1. tetragonal LaRh₂Zn₄ (P4₂/mnm, tetragonal): r2SCAN meta-GGA Rh–Zn nearest-neighbor distance 2.56 Å, La–Rh nearest-neighbor distance 3.06 Å
2. tetragonal Rb₂CdSiTe₄ (I-42m, tetragonal): r2SCAN+rVV10 Si–Te nearest-neighbor distance 2.55 Å, Cd–Te nearest-neighbor distance 2.86 Å, closest Rb–Rb contact distance 3.61 Å